Crystal, Symmetry, Case, Functional, Theoretical E_g [eV]
C8H18N2O4, "C2/m, no. 12", at 2 GPa, evGW0@r²SCAN, 8.44